First-principles data

[r2SCAN meta-GGA] MgPtSn in P-62m: electronic density of states near the Fermi level (within about 0.4 eV) = 0.344 states/eV per atom
[r2SCAN meta-GGA] ThOsSi3 in I4mm, Ge substituting for Si (5-fold site), 16.7% Ge: electronic density of states near the Fermi level (within about 0.4 eV) = 0.338 states/eV per atom
[GAM] NbRhRuSc in F-43m, neutral niobium-on-rhodium antisite, 32-atom cell: electronic density of states near the Fermi level (within about 0.4 eV) = 0.751 states/eV per atom
[r2SCAN meta-GGA] A-site-ordered perovskite Cu3Fe4LuO12 (remark: doubtful): electronic density of states near the Fermi level (within about 0.4 eV) = 0.220 states/eV per atom, degree of spin polarisation around EF = 23.54 %, max. atomic spin moment ms = 3.455 Bohr magnetons
[HSE06 hybrid DFT] Ga2NSc6 in Fm-3m, zinc substituting for gallium, 1 in 8: electronic density of states near the Fermi level (within about 0.4 eV) = 0.683 states/eV per atom
[HSE06 hybrid DFT] PdYbZn in Pnma: electronic density of states near the Fermi level (within about 0.4 eV) = 0.336 states/eV per atom
[GGA-PBEsol] B2NRh2Sr in I4/mmm, calcium substituting for strontium, 1 in 5: electronic density of states near the Fermi level (within about 0.4 eV) = 0.294 states/eV per atom
[DFT-LDA] Au3Ca2Y in Cmmm, neutral gold-on-yttrium antisite, 24-atom cell: electronic density of states near the Fermi level (within about 0.4 eV) = 0.598 states/eV per atom
[GGA-PBEsol] Os2Th in Fd-3m, platinum substituting for osmium, 1 in 16: electronic density of states near the Fermi level (within about 0.4 eV) = 0.961 states/eV per atom
[r2SCAN meta-GGA] La3Pt7Ag2 in C2/m, neutral La vacancy (20-fold site), 36-atom cell: electronic density of states near the Fermi level (within about 0.4 eV) = 0.514 states/eV per atom
[r2SCAN meta-GGA] BiSb5Sc8 in I-4: electronic density of states near the Fermi level (within about 0.4 eV) = 0.956 states/eV per atom
[r2SCAN meta-GGA] ordered PtNiGe0.5Si0.5 in P4mm, neutral germanium-on-nickel antisite, 24-atom cell: electronic density of states near the Fermi level (within about 0.4 eV) = 0.390 states/eV per atom
[HSE12s] AgPt7 in Fm-3m, neutral hydrogen at an interstitial site, 32-atom cell: electronic density of states near the Fermi level (within about 0.4 eV) = 0.865 states/eV per atom
[r2SCAN meta-GGA] C4NZr5 in C2/m, neutral vacancy on the carbon sublattice (site 2 of 2), 30-atom cell: electronic density of states near the Fermi level (within about 0.4 eV) = 0.212 states/eV per atom
[GGA-PBEsol] C15 TaCo2 in Fd-3m, Ti substituting for Co, 6.25% Ti: electronic density of states near the Fermi level (within about 0.4 eV) = 1.353 states/eV per atom, cell spin magnetic moment = 0.000 Bohr magnetons, max. atomic spin moment ms = 0.001 Bohr magnetons, degree of spin polarisation around EF = -1.82 %
[GAM] ScZn4Zr5 in P4/mmm, mercury substituting for zinc (site 1 of 2), 1 in 16: electronic density of states near the Fermi level (within about 0.4 eV) = 0.814 states/eV per atom